{"formula": "La2MnIr4As3", "sg": "#21", "case": "Sb on the As site (4-fold site), 1 out of 9", "xc": "DFT-PBEsol", "remark": "not the ground state; doubtful: it relaxed to a cell whose proportions differ from the given one's by over 8%", "substitution energy [eV]": 0.61}
{"formula": "Sc4P3Te", "sg": "P63/mmc", "case": "Se substituting for P (site 1 of 2), 1 in 18", "xc": "MS1", "remark": "doubtful: it includes the strain energy of another functional's geometry", "substitution energy [eV]": -0.46}